{"compound": "amorphous SiO2 with 4.1 OH per nm²", "system": "reaction O-H* + Mo(NtBu)2(NMe2)2 → O-Mo(NtBu)(NHtBu)(NMe2)2* (Mo(NtBu)2(NMe2)2 = bis(tert-butylimido)bis(dimethylamido)molybdenum), 1.45 nm² cell, gas at 10 Pa", "method": "transition-state theory on optB88-vdW//r2SCAN+rVV10", "remark": "r2SCAN+rVV10 missed its lab check on sticking probabilities; a lower path may exist; one patch of a glass that a learned potential made; the adsorbed and transition states count from slightly different forms of the surface; the product can fall back, so it assumes a further step that takes 1 s; the reference surface relaxed to a lower form; the slab has a lower form; with estimated vibrations", "log10 of the net rate per site in s⁻¹ at 150 °C, ignoring competing reactions": 1.2, "log10 of the net rate per site in s⁻¹ at 250 °C, ignoring competing reactions": -2.2, "log10 of the net rate per site in s⁻¹ at 350 °C, ignoring competing reactions": -5.2, "log10 of the net rate per site in s⁻¹ at 450 °C, ignoring competing reactions": -7.4}
{"compound": "amorphous HfO₂ surface bearing 6.7 OH groups per nm²", "system": "reaction O-[C5H13O2Si]* + Ru(EtCp)2 → O-Ru(EtCp)* + [C5H13O2Si]EtCp* (Ru(EtCp)2 = bis(ethylcyclopentadienyl)ruthenium) at a full inhibitor layer of trimethoxy(propyl)silane (bound by Si(nPr)(OMe)3 + H* → SiC5H13O2* + CH4O; 2.5 per nm²), less one molecule per cell,, at a gas pressure of 10 Pa, in a 1.19 nm² simulation cell", "method": "transition-state theory on optB88-vdW//r2SCAN+rVV10", "remark": "not checked against measurements; from a constrained structure, not a true saddle; one patch of a glass that a learned potential made; the final products' energy is unknown; with estimated vibrations", "log10 of the net rate per site in s⁻¹ at 150 °C, ignoring competing reactions": -54.2, "log10 of the net rate per site in s⁻¹ at 250 °C, ignoring competing reactions": -44.1, "log10 of the net rate per site in s⁻¹ at 350 °C, ignoring competing reactions": -37.3}
{"compound": "bare TiN(100)", "system": "reaction Mo(PhEt)2 → Mo(PhEt)* + PhEt* (Mo(PhEt)2 = bis(ethylbenzene)molybdenum) at a full inhibitor layer of acetylacetone (enol) (bound by Hacac → C5H7O2* + ½ H2; 3.4 per nm²), 1.78 nm² cell, gas at 10 Pa", "method": "transition-state theory on rev-vdW-DF2//r2SCAN+rVV10", "remark": "not checked against measurements; a surface atom is drawn up, over an unknown barrier; from a constrained structure, not a true saddle; the final products' energy is unknown; with estimated vibrations", "log10 of the net rate per site in s⁻¹ at 150 °C, ignoring competing reactions": -92.0, "log10 of the net rate per site in s⁻¹ at 250 °C, ignoring competing reactions": -74.8, "log10 of the net rate per site in s⁻¹ at 350 °C, ignoring competing reactions": -63.0}
{"compound": "(0001)-oriented Ru with a (2×2) superstructure of hcp-bound O (one O per four surface Ru atoms)", "system": "reaction MoO2Cl2 → MoO2Cl* + Cl*, at a gas pressure of 10 Pa, in a 1.01 nm² simulation cell", "method": "transition-state theory on optB88-vdW//r2SCAN+rVV10", "remark": "r2SCAN+rVV10 missed its lab check on sticking probabilities; an upper limit; no saddle was found", "log10 of the net rate per site in s⁻¹ at 150 °C, ignoring competing reactions": 4.3, "log10 of the net rate per site in s⁻¹ at 250 °C, ignoring competing reactions": 4.2, "log10 of the net rate per site in s⁻¹ at 350 °C, ignoring competing reactions": 4.2, "log10 of the net rate per site in s⁻¹ at 450 °C, ignoring competing reactions": 3.9}
{"compound": "bare (110) face of molybdenum", "system": "reaction Mo-[C3H7Si]* + MoO2Cl2 → Mo-MoOCl2(O[C3H7Si])* at a full inhibitor layer of trichloro(propyl)silane (bound by Si(nPr)Cl3 → SiC3H7* + 3 Cl*; 2.0 per nm²), at a gas pressure of 10 Pa, in a 1.54 nm² simulation cell", "method": "transition-state theory on r2SCAN+rVV10", "remark": "not checked against measurements; from a constrained structure, not a true saddle; the product can fall back, so it assumes a further step that takes 1 s; the top may be a constrained point on the way into the layer; with estimated vibrations", "log10 of the net rate per site in s⁻¹ at 250 °C, ignoring competing reactions": 0.5, "log10 of the net rate per site in s⁻¹ at 400 °C, ignoring competing reactions": -2.8, "log10 of the net rate per site in s⁻¹ at 550 °C, ignoring competing reactions": -4.9}
{"compound": "NH₂/NH-terminated amorphous Si₃N₄ (4.3 NH₂/nm², 4.3 NH/nm²)", "system": "reaction N-[C3H7Cl2Si]* + Hf(NMe2)4 → N-Hf(NMe2)3* + [C3H7Cl2Si]NMe2 (Hf(NMe2)4 = tetrakis(dimethylamido)hafnium) at a full inhibitor layer of trichloro(propyl)silane (bound by Si(nPr)Cl3 + H* → SiC3H7Cl2* + HCl; 2.6 per nm²), at a gas pressure of 10 Pa, in a 1.16 nm² simulation cell", "method": "transition-state theory on optB88-vdW//r2SCAN+rVV10", "remark": "not checked against measurements; from a constrained structure, not a true saddle; its edge-sharing tetrahedra may be unusually reactive; one patch of a glass that a learned potential made; the final products' energy is unknown; the slab has a lower form; with estimated vibrations", "log10 of the net rate per site in s⁻¹ at 150 °C, ignoring competing reactions": -61.7, "log10 of the net rate per site in s⁻¹ at 250 °C, ignoring competing reactions": -51.2, "log10 of the net rate per site in s⁻¹ at 350 °C, ignoring competing reactions": -44.1}
{"compound": "bare Cu(111)", "system": "reaction AlMe3 → AlMe2* + Me* (AlMe3 = trimethylaluminium) at a full inhibitor layer of butanethiol (bound by BuSH → C4H9S* + ½ H2; 6.1 per nm²), 1.48 nm² cell, gas at 10 Pa", "method": "transition-state theory on optB88-vdW//r2SCAN+rVV10", "remark": "not checked against measurements; a higher saddle may lie on the way; no saddle was found; the inhibitors move aside, over an unknown barrier; the product can fall back, so it assumes a further step that takes 1 s; the products lie above the transition state; with estimated vibrations", "log10 of the net rate per site in s⁻¹ at 150 °C, ignoring competing reactions": -44.9, "log10 of the net rate per site in s⁻¹ at 250 °C, ignoring competing reactions": -38.7, "log10 of the net rate per site in s⁻¹ at 350 °C, ignoring competing reactions": -34.5}
{"compound": "amorphous Al2O3 with 7.2 OH per nm²", "system": "reaction ethanedithiol → C2H5S2* + H* (by S-H scission; ethanedithiol = 1,2-ethanedithiol), 1.11 nm² cell, gas at 10 Pa", "method": "transition-state theory on optB88-vdW//r2SCAN+rVV10", "remark": "r2SCAN+rVV10 missed its lab check on sticking probabilities; one patch of a glass that a learned potential made; the product can fall back, so it assumes a further step that takes 1 s; the slab has a lower form; with estimated vibrations", "log10 of the net rate per site in s⁻¹ at 150 °C, ignoring competing reactions": -5.5, "log10 of the net rate per site in s⁻¹ at 250 °C, ignoring competing reactions": -7.4, "log10 of the net rate per site in s⁻¹ at 350 °C, ignoring competing reactions": -8.7, "log10 of the net rate per site in s⁻¹ at 450 °C, ignoring competing reactions": -9.7}
{"compound": "bare (110) face of tungsten", "system": "reaction HfCp(NMe2)3 → Hf(C5H5)(NMe2)2* + NMe2* (HfCp(NMe2)3 = (cyclopentadienyl)tris(dimethylamido)hafnium) at a full inhibitor layer of isopropanol (bound by iPrOH → C3H7O* + ½ H2; 4.0 per nm²), less one molecule per cell,, at a gas pressure of 10 Pa, in a 1.48 nm² simulation cell", "method": "transition-state theory on r2SCAN+rVV10", "remark": "not checked against measurements; a product has no bond to the surface, and might desorb; an unconfirmed saddle; the inhibitors move aside, over an unknown barrier; the product can fall back, so it assumes a further step that takes 1 s; with estimated vibrations", "log10 of the net rate per site in s⁻¹ at 150 °C, ignoring competing reactions": -28.2, "log10 of the net rate per site in s⁻¹ at 250 °C, ignoring competing reactions": -26.2, "log10 of the net rate per site in s⁻¹ at 350 °C, ignoring competing reactions": -25.2}